formula & space group & theory & remark & formation energy [eV/atom] \\
\hline
Al2NP & P3m1 & HSE06 & - & -0.78 \\
BiBa4Sb3O10 & P1 & PBEsol & - & -2.08 \\
Hf2GaSb3 & P-4m2 & OFR2 & - & -0.51 \\
PbGe2Si2 & R3m & PBEsol & - & 0.24 \\
PtCaGeH & P4/nmm & MACE-MPA-0 (machine-learned potential) & - & -0.69 \\
HfTaGaC & P-3m1 & r2SCAN+SOC & - & -0.73 \\
TaAgAl & Imma & rev-vdW-DF2 & doubtful: it includes the strain energy of another functional's geometry & 0.01 \\
nickel digermanide (NiGe2) & Pnnm & r2SCAN+rVV10 & - & -0.09 \\
InB3Sb4 & Cm & PET-OMat-S (machine-learned potential) & - & 0.46 \\
GaAuHf & F-43m & MS2 & - & -0.54 \\
CuPd2Sc & P4/mmm & LDA & - & -0.76 \\
ordered Sn0.2Ge0.1Si0.7 & R3m & SOGGA & doubtful: it includes the strain energy of another functional's geometry & 0.11 \\